{"formula": "MnIr2Co", "sg": "P4/mmm, no. 123", "case": "Cr_Mn defect, 1 in every 8 substituted", "xc": "r²SCAN", "remark": "doubtful", "largest atomic spin magnetic moment [μB]": 3.532}
{"formula": "La2RhSe(11-20) surface", "sg": "R-3m, no. 166", "case": "film 6.2 angstroms in thickness", "xc": "HSE", "remark": "doubtful: it includes the strain energy of another functional's geometry", "E_surf [J/m²]": 1.02}
{"formula": "PdCu4", "sg": "P42/m, no. 84", "case": "Zn_Cu defect (site 2 of 4), 1 in every 32 substituted", "xc": "r²SCAN", "ΔE_sub [eV]": -0.66}
{"formula": "Mo3W3Ir4Ni2", "sg": "Imm2", "xc": "r2SCAN+rVV10", "density of states within about 0.4 eV of the Fermi energy [states/eV per atom]": 0.748}
{"formula": "Ba3HfTi2O9", "sg": "P-3m1", "case": "Ni substituting for Ti, 1 in 4", "xc": "GGA-PBEsol", "ΔE_sub [eV]": 8.24}
{"formula": "Ti3VMoC5", "sg": "Cm, no. 8", "xc": "HSE", "density of states within about 0.4 eV of the Fermi energy [states/eV per atom]": 0.246, "ΔH_mix relative to Ti3V2C5 (C2/m) and Ti3Mo2C5 (C2/m) [meV/atom]": -1.996}
{"formula": "Co3Zn2Ge2", "sg": "R-3m, no. 166", "case": "Pd_Co defect (11-fold site), 1 in every 12 substituted", "xc": "LDA", "density of states within about 0.4 eV of the Fermi energy [states/eV per atom]": 0.654}
{"formula": "MnGeCl4", "sg": "C2/m, no. 12", "case": "2D slab, 2-layer slab", "xc": "MS0", "largest atomic spin magnetic moment [μB]": 4.555}